Computed values

r²SCAN run on Sc3TaS7 in R-3 finished: bulk modulus = 55 GPa
r²SCAN run on Cd2CuS6Sb2Tl in I-42m finished: bulk modulus = 29 GPa
r²SCAN run on Ba2Fe4OS5 in P21 finished: bulk modulus = 28 GPa
r²SCAN run on Y2SnO2S2 in R-3m finished: bulk modulus = 99 GPa
r2SCAN+rVV10 run on Mg3Nb6O11 in P-3m1 finished: bulk modulus = 201 GPa
r2SCAN+U run on Cs5NiO6 in P-1 finished: bulk modulus = 25 GPa
r²SCAN run on Bi2MgNi2Ti in I-42d finished: bulk modulus = 100 GPa
PBEsol run on KAu2In3 in P6/mmm finished: bulk modulus = 48 GPa